Simulation summary

## YRuO4 [P21/c], (001) surface, 10.8 Å film
SCAN+rVV10 results
electron work function: 4.67 eV

## AsBa2 [I4/mmm], (100) face, thickness t = 4.9 Å
optB88-vdW results
electron work function: 2.29 eV

## ScZrRh2 [Fm-3m], (110) surface, 11.4 Å film
HSEsol results
electron work function: 4.17 eV

## Co2Ir [P-6m2], (11-20) face, thickness t = 6.5 Å
PBEsol results
remark: not the ground state
electron work function: 4.71 eV